Computed values

CuGdKO3 [C2/m]
functional: r²SCAN+U+rVV10
bulk elastic modulus: 93 GPa

Sr6YAlB6O18 [R-3]
functional: r²SCAN
ρ_calc: 4.25 g/cm3
energy relative to competing phases: -20 meV per atom
cohesive energy per atom: 6.49 eV per atom